Task: estimate the G0W0@ωB97X-D3(BJ)//ωB97X-D3(BJ) result for gaseous Hf(OEt)3 (name: triethoxohafnium) (remark: not checked against measurements).
Answer: electron binding energy of occupied level 1, numbered downward from the highest with degenerate levels taken together 6.1 eV, electron binding energy of occupied level 2, numbered downward from the highest with degenerate levels taken together 10.0 eV, electron binding energy of occupied level 3, numbered downward from the highest with degenerate levels taken together 10.2 eV, electron binding energy of occupied level 4, numbered downward from the highest with degenerate levels taken together 10.6 eV, electron binding energy of occupied level 5, numbered downward from the highest with degenerate levels taken together 10.6 eV and electron binding energy of occupied level 6, numbered downward from the highest with degenerate levels taken together 13.3 eV

Q: What does G0W0@ωB97X-D3(BJ)//ωB97X-D3(BJ) give for gaseous Sn(vinyl)3 (name: trivinyltin) (remark: not checked against measurements)?
A: The electron binding energy of occupied level 1, numbered downward from the highest with degenerate levels taken together is 7.5 eV, the electron binding energy of occupied level 2, numbered downward from the highest with degenerate levels taken together is 10.0 eV, the electron binding energy of occupied level 3, numbered downward from the highest with degenerate levels taken together is 10.4 eV, the electron binding energy of occupied level 4, numbered downward from the highest with degenerate levels taken together is 10.6 eV, the electron binding energy of occupied level 5, numbered downward from the highest with degenerate levels taken together is 13.1 eV and the electron binding energy of occupied level 6, numbered downward from the highest with degenerate levels taken together is 13.9 eV.

Q: What does G0W0@ωB97X-D3(BJ)//ωB97X-D3(BJ) give for gaseous YCl2(NiPr2) (name: dichloro(diisopropylamido)yttrium) (remark: not checked against measurements)?
A: The electron binding energy of occupied level 1, numbered downward from the highest with degenerate levels taken together is 8.3 eV, the electron binding energy of occupied level 2, numbered downward from the highest with degenerate levels taken together is 10.3 eV, the electron binding energy of occupied level 3, numbered downward from the highest with degenerate levels taken together is 11.0 eV, the electron binding energy of occupied level 4, numbered downward from the highest with degenerate levels taken together is 11.1 eV, the electron binding energy of occupied level 5, numbered downward from the highest with degenerate levels taken together is 11.2 eV and the electron binding energy of occupied level 6, numbered downward from the highest with degenerate levels taken together is 11.5 eV.

Q: What does G0W0@ωB97X-D3(BJ)//ωB97X-D3(BJ) give for gaseous BBr2I (name: dibromoiodoborane)?
A: The electron binding energy of occupied level 1, numbered downward from the highest with degenerate levels taken together is 10.0 eV, the electron binding energy of occupied level 2, numbered downward from the highest with degenerate levels taken together is 10.4 eV, the electron binding energy of occupied level 3, numbered downward from the highest with degenerate levels taken together is 11.1 eV, the electron binding energy of occupied level 4, numbered downward from the highest with degenerate levels taken together is 12.7 eV, the electron binding energy of occupied level 5, numbered downward from the highest with degenerate levels taken together is 13.6 eV and the electron binding energy of occupied level 6, numbered downward from the highest with degenerate levels taken together is 14.1 eV.

Q: What does G0W0@ωB97X-D3(BJ)//ωB97X-D3(BJ) give for gaseous Cu(dmae)2 (name: bis(2-dimethylaminoethoxo)copper) (remark: not checked against measurements)?
A: The electron binding energy of occupied level 1, numbered downward from the highest with degenerate levels taken together is 7.5 eV, the electron binding energy of occupied level 2, numbered downward from the highest with degenerate levels taken together is 8.0 eV, the electron binding energy of occupied level 3, numbered downward from the highest with degenerate levels taken together is 8.2 eV, the electron binding energy of occupied level 4, numbered downward from the highest with degenerate levels taken together is 8.7 eV, the electron binding energy of occupied level 5, numbered downward from the highest with degenerate levels taken together is 9.1 eV and the electron binding energy of occupied level 6, numbered downward from the highest with degenerate levels taken together is 9.3 eV.

Task: estimate the G0W0@ωB97X-D3(BJ)//ωB97X-D3(BJ) result for gaseous TaF2 (name: tantalum difluoride) (remark: not checked against measurements; a ground state's spin is unsure).
Answer: electron binding energy of occupied level 1, numbered downward from the highest with degenerate levels taken together 8.2 eV, electron binding energy of occupied level 2, numbered downward from the highest with degenerate levels taken together 9.1 eV, electron binding energy of occupied level 3, numbered downward from the highest with degenerate levels taken together 14.9 eV, electron binding energy of occupied level 4, numbered downward from the highest with degenerate levels taken together 15.4 eV, electron binding energy of occupied level 5, numbered downward from the highest with degenerate levels taken together 16.9 eV and electron binding energy of occupied level 6, numbered downward from the highest with degenerate levels taken together 35.2 eV

Task: estimate the G0W0@ωB97X-D3(BJ)//ωB97X-D3(BJ) result for gaseous CHBrI2 (name: bromodiiodomethane).
Answer: electron binding energy of occupied level 1, numbered downward from the highest with degenerate levels taken together 9.5 eV, electron binding energy of occupied level 2, numbered downward from the highest with degenerate levels taken together 10.0 eV, electron binding energy of occupied level 3, numbered downward from the highest with degenerate levels taken together 10.3 eV, electron binding energy of occupied level 4, numbered downward from the highest with degenerate levels taken together 11.0 eV, electron binding energy of occupied level 5, numbered downward from the highest with degenerate levels taken together 13.7 eV and electron binding energy of occupied level 6, numbered downward from the highest with degenerate levels taken together 14.0 eV

Task: estimate the G0W0@ωB97X-D3(BJ)//ωB97X-D3(BJ) result for gaseous AlH2(vinyl) (name: dihydrido(vinyl)aluminium).
Answer: electron binding energy of occupied level 1, numbered downward from the highest with degenerate levels taken together 10.6 eV